Calculated properties

[PBEsol] HfLa2BaO6 in R32: volume = 17.3 Å³ per atom
[SevenNet-0 (machine-learned potential)] Al2PtCo in P4/mmm: volume = 13.1 Å³ per atom
[PBEsol] NbGaPb2O6 in P4/mmm: volume = 12.9 Å³ per atom
[PBE] AlBP2 in P-4m2: volume = 16.0 Å³ per atom